At the rVV10 level, MgYPt2 (space group P4/mmm) (remark: doubtful) shows a mean magnitude of the group velocity on the Fermi surface of 6.916 10⁵ m/s.

At the GGA-PBEsol level, HfN (space group P63/mmc) (remark: doubtful) shows a mean magnitude of the group velocity on the Fermi surface of 5.337 10⁵ m/s.

According to GGA-PBEsol, TiPtAuCu (space group I-4m2, tetragonal) has a mean magnitude of the group velocity on the Fermi surface of 1.629 10⁵ m/s, a shear modulus (VRH average) of 70.16 GPa, a Hill-averaged Young's modulus of 188.8 GPa, an elastic tensor component C11 of 255.2 GPa, an elastic tensor component C12 of 189.9 GPa and an elastic tensor component C13 of 164.4 GPa.

According to SG4, Ca2MgAu (space group P4/mmm, tetragonal) has a mean magnitude of the group velocity on the Fermi surface of 4.849 10⁵ m/s.

At the DFT-LDA level, YZrCo2 (space group P4/mmm, tetragonal) (remark: doubtful) shows a mean magnitude of the group velocity on the Fermi surface of 2.769 10⁵ m/s.

At the DFT-LDA level, CaY2Ru (space group P4/mmm) (remark: doubtful) shows a mean magnitude of the group velocity on the Fermi surface of 2.573 10⁵ m/s.

According to HSE, Ti3Ga (space group Pm-3m, cubic) (remark: doubtful) has a mean magnitude of the group velocity on the Fermi surface of 3.016 10⁵ m/s.

According to r2SCAN+SOC, Ag2Sn (space group I4/mmm) (remark: doubtful) has a mean magnitude of the group velocity on the Fermi surface of 9.794 10⁵ m/s.